Simulation summary

hexagonal LuAlCO [P6₃mc, no. 186] | vdW-DF2 | electron effective mass m* 0.49 m0
tetragonal Ag₄CuAu₃P₄ [I4̄2m, no. 121] | MACE-MPA-0 (machine-learned potential) | lowest Γ-point phonon frequency excluding acoustic modes (imaginary reported as negative) -25.48 cm-1
cubic IrCoCuAl [F4̄3m, no. 216] | r²SCAN | density 11.26 g/cm3 | average nearest-neighbor distance 2.539 Å | a 5.864 Å | average distance from the Co site to its 8 nearest neighbors 2.539 Å
orthorhombic B₂PAs [Pmc2₁, no. 26], -1.2% biaxial strain in the (001) plane | GGA-PBEsol | strain energy 4.942 meV per atom | half-trace of the in-plane stress tensor (compression negative) -5.408 GPa
Cs2PbCl2At2 [I4/mmm], at 1.5 GPa | DFT-LDA | calculated bandgap energy 1.74 eV
trigonal Cu₂Al₃ [P3̄m1, no. 164], +1% uniaxial strain along [11-20] | PET-MAD-S 1.6 (machine-learned potential) | strain energy 0.600 meV per atom | stress along the uniaxial loading direction (positive for tension) 1.382 GPa
orthorhombic CoPd₃Si₈ [Cmmm, no. 65], on the lattice of CoNi3Si8 | r²SCAN | average nearest-neighbor distance 2.256 Å | average distance from the Pd site to its 8 nearest neighbors 2.348 Å
ScBiS3 [R3c] | HSE | enthalpy of formation -1.23 eV atom⁻¹
orthorhombic CsIn₃Br₄ [Cmmm, no. 65] | GGA-PBEsol | VRH shear modulus G 6.00 GPa | isotropic Young's modulus in the Voigt–Reuss–Hill (VRH) scheme 16.26 GPa | Poisson's ratio νH in the Hill approximation 0.355 | isotropic aggregate VP 2.450 km/s | transverse sound velocity vt of the polycrystalline aggregate 1.162 km/s
KSnAs [R3m] | PBEsol0 | calculated Eg^dir 1.607 eV
cubic TiPtSi [F4̄3m, no. 216] | r²SCAN | VRH shear modulus G 77.33 GPa | isotropic Young's modulus in the Voigt–Reuss–Hill (VRH) scheme 203.0 GPa | energy relative to the Pnma phase 11.69 meV per atom | Poisson's ratio νH in the Hill approximation 0.312 | isotropic aggregate VP 5.644 km/s
Ta5Mo2 [R-3m] | r²SCAN | D(E) averaged from about 0.2 eV below to about 0.2 eV above EF 0.934 states/eV per atom